Crystal  Space group  Method  Result
triclinic Rb$_2$SnSe$_2$S  P-1, no. 2  r2SCAN+rVV10  occupation n_4p per Rb atom 6.0; barycentre of the filled part of the Rb 4p band referenced to the valence band edge E$_v$ -10.04 eV; occupation n_5s per Sn atom 1.2; barycentre of the filled part of the Sn 5s band referenced to the valence band edge E$_v$ -7.65 eV; occupation n_5p per Sn atom 2.1; occupation n_4p per Se atom 4.9
tetragonal Sc$_2$ZrRh  P4/mmm, no. 123  r2SCAN  occupation n_3d per Sc atom 1.8; occupied Sc 3d band center relative to the Fermi level -1.88 eV; occupation n_4d per Zr atom 3.2; occupied Zr 4d band center relative to the Fermi level -1.06 eV; occupation n_4d per Rh atom 8.4; occupied Rh 4d band center relative to the Fermi level -2.95 eV
HfTiMn2  Fm-3m  r2SCAN  occupation n_5d per Hf atom 3.2; occupied Hf 5d band center relative to the Fermi level -2.13 eV; occupation n_3d per Ti atom 2.9; occupied Ti 3d band center relative to the Fermi level -1.47 eV; occupation n_3d per Mn atom 5.8; occupied Mn 3d band center relative to the Fermi level -2.22 eV
tetragonal Sr$_2$Ag$_3$In$_4$Ge  P-4m2, no. 115  r2SCAN  occupation n_4s per Ge atom 1.5; occupied Ge 4s band center relative to the Fermi level -8.31 eV; occupation n_4p per Ge atom 3.0; occupied Ge 4p band center relative to the Fermi level -3.03 eV
hexagonal Mg$_{14}$MnAl  P-6m2, no. 187  r2SCAN  occupation n_3d per Mn atom 5.6; occupied Mn 3d band center relative to the Fermi level -3.55 eV; occupation n_3p per Al atom 3.6; occupied Al 3p band center relative to the Fermi level -2.64 eV
orthorhombic CaMg$_3$In$_7$  Cmcm, no. 63  r2SCAN  occupation n_5s per In atom 1.4; occupied In 5s band center relative to the Fermi level -5.15 eV; occupation n_5p per In atom 2.3; occupied In 5p band center relative to the Fermi level -2.88 eV
Ti6InSn  Amm2  r2SCAN  occupation n_5s per Sn atom 1.4; occupied Sn 5s band center relative to the Fermi level -8.21 eV; occupation n_5p per Sn atom 3.3; occupied Sn 5p band center relative to the Fermi level -3.01 eV
monoclinic KZr(HPO$_4$)(PO$_4$)  P2/c, no. 13  r2SCAN  occupation n_3p per K atom 6.0; barycentre of the filled part of the K 3p band referenced to the valence band edge E$_v$ -10.91 eV; occupation n_4d per Zr atom 1.7; barycentre of the filled part of the Zr 4d band referenced to the valence band edge E$_v$ -3.95 eV; occupation n_1s per H atom 0.4; barycentre of the filled part of the H 1s band referenced to the valence band edge E$_v$ -7.45 eV
filled skutterudite GdFe$_4$P$_{12}$  -  r2SCAN  occupation n_3p per P atom 3.4; occupied P 3p band center relative to the Fermi level -3.96 eV
AgAl3As2Se2  P-4m2  r2SCAN  occupation n_4d per Ag atom 9.9; barycentre of the filled part of the Ag 4d band referenced to the valence band edge E$_v$ -3.22 eV; occupation n_3p per Al atom 1.7; occupation n_4s per As atom 1.4; barycentre of the filled part of the As 4s band referenced to the valence band edge E$_v$ -11.05 eV; occupation n_4p per As atom 3.9
rhombohedral Cs$_3$Y$_2$(NH$_2$)$_9$  R-3c, no. 167  r2SCAN  occupation n_1s per H atom 0.4; barycentre of the filled part of the H 1s band referenced to the valence band edge E$_v$ -5.81 eV
tetragonal Hf$_2$Ir  I4/mcm, no. 140  r2SCAN  occupation n_5d per Hf atom 3.0; occupied Hf 5d band center relative to the Fermi level -2.31 eV; occupation n_5d per Ir atom 7.9; occupied Ir 5d band center relative to the Fermi level -3.65 eV